DFT results

CoGe2Ni2PdSi2 (Pmm2), 1 + 1 superlattice / r2SCAN / mean distance from Pd to its 12 nearest neighbours 2.725 Å
AgPd (Pmmm), 3 + 3 superlattice / PBE / mean distance from Pd to its 12 nearest neighbours 2.836 Å